[r²SCAN] Y₂MgIn (Fm3̄m, no. 225): interband ε2 (0.5 eV) = 0.21, interband ε2 (0.75 eV) = 28, interband ε2 (1 eV) = 24, interband ε2 (1.25 eV) = 36, interband ε2 (1.5 eV) = 28, interband ε2 (2 eV) = 24
[r²SCAN] ScZrNi₂Sn₂ (R3m, no. 160): interband ε2 (0.5 eV) = 30, interband ε2 (0.75 eV) = 9.7, interband ε2 (1 eV) = 3.9, interband ε2 (1.25 eV) = 2.7, interband ε2 (1.5 eV) = 12, interband ε2 (2 eV) = 15
[r²SCAN] Cu₁₂Ge₃Si (P4/mmm, no. 123): interband ε2 (3 eV) = 8.4, interband ε2 (5 eV) = 7.5
[r²SCAN] Pt₂NiSn (I4/mmm, no. 139): interband ε2 (3 eV) = 11, interband ε2 (5 eV) = 6.3
[r²SCAN] Sc₁₂Ni₅Ga (Immm, no. 71): interband ε2 (0.5 eV) = 53, interband ε2 (0.75 eV) = 41, interband ε2 (1 eV) = 44, interband ε2 (1.25 eV) = 31, interband ε2 (1.5 eV) = 26, interband ε2 (2 eV) = 18
[r²SCAN] HfTaCo (Ima2, no. 46): interband ε2 (3 eV) = 17, interband ε2 (5 eV) = 9.5
[r²SCAN] PdCu₂Au₃In₃ (P6̄2m, no. 189): interband ε2 (3 eV) = 10, interband ε2 (5 eV) = 5.2
[r²SCAN] Rh₂Ir₃Pt₂ (Cmmm, no. 65): interband ε2 (3 eV) = 15, interband ε2 (5 eV) = 5.3
[r²SCAN] Mn₂NiRhN (P4/mmm, no. 123): interband ε2 (3 eV) = 16, interband ε2 (5 eV) = 7.4
[r²SCAN] TaFeIrAl (F4̄3m, no. 216): interband ε2 (3 eV) = 21, interband ε2 (5 eV) = 13
[r²SCAN] ZrCo4Au (F-43m): interband ε2 (0.5 eV) = 75, interband ε2 (0.75 eV) = 63, interband ε2 (1 eV) = 54, interband ε2 (1.25 eV) = 35, interband ε2 (1.5 eV) = 31, interband ε2 (2 eV) = 22
[r²SCAN] SrCa3Zn4 (P4/mmm): interband ε2 (0.5 eV) = 74, interband ε2 (0.75 eV) = 21, interband ε2 (1 eV) = 10, interband ε2 (1.25 eV) = 6.6, interband ε2 (1.5 eV) = 5.3, interband ε2 (2 eV) = 12
[r²SCAN] Rh₂AuZn₉ (P4/mmm, no. 123): interband ε2 (0.5 eV) = 96, interband ε2 (0.75 eV) = 62, interband ε2 (1 eV) = 60, interband ε2 (1.25 eV) = 29, interband ε2 (1.5 eV) = 17, interband ε2 (2 eV) = 12
[r²SCAN] NbWMo (C2/m, no. 12): interband ε2 (3 eV) = 21, interband ε2 (5 eV) = 24
[r²SCAN] RuRhAlSi (F4̄3m, no. 216): interband ε2 (0.5 eV) = 18, interband ε2 (0.75 eV) = 20, interband ε2 (1 eV) = 23, interband ε2 (1.25 eV) = 22, interband ε2 (1.5 eV) = 19, interband ε2 (2 eV) = 14
[r²SCAN] Ba₄Ir₃O₁₀ (P2₁/c, no. 14): interband ε2 (3 eV) = 2.1, interband ε2 (5 eV) = 3.1